Calculated properties

PbSnO2 (space group P4mm), +2% uniaxial strain along [001], other dimensions held by PBE+D3(BJ) -> lowest Γ-point phonon frequency excluding acoustic modes (imaginary reported as negative) 95.93 cm⁻¹
HfSnO4 (space group P21/c, monoclinic), uniaxial [001] strain of +2% by DFT (PBEsol) -> lowest Γ-point phonon frequency excluding acoustic modes (imaginary reported as negative) 89.73 cm⁻¹, ⟨ε∞⟩ 4.605, long-wavelength index of refraction (isotropic average) 2.146
MgCdH3F (space group Amm2, orthorhombic) by PET-MAD-S 1.6 (machine-learned potential) -> lowest Γ-point phonon frequency excluding acoustic modes (imaginary reported as negative) 93.04 cm⁻¹
LaLuTa2O8 (space group P2, monoclinic) by MACE-MPA-0 (machine-learned potential) -> lowest Γ-point phonon frequency excluding acoustic modes (imaginary reported as negative) 16.62 cm⁻¹
ordered Hg0.25Zn0.75O (space group P3m1, trigonal) by MACE-MPA-0 (machine-learned potential) -> lowest Γ-point phonon frequency excluding acoustic modes (imaginary reported as negative) 22.23 cm⁻¹
InTe (space group P63/mmc, hexagonal), using the InSe cell parameters by DFT (LDA) -> lowest Γ-point phonon frequency excluding acoustic modes (imaginary reported as negative) 17.42 cm⁻¹
LaSnPt2 (space group P4/mmm) by DFT (PBE) -> lowest Γ-point phonon frequency excluding acoustic modes (imaginary reported as negative) -37.45 cm⁻¹
PtNi3SiGe3 (space group Pm) by MACE-MPA-0 (machine-learned potential) -> lowest Γ-point phonon frequency excluding acoustic modes (imaginary reported as negative) 78.69 cm⁻¹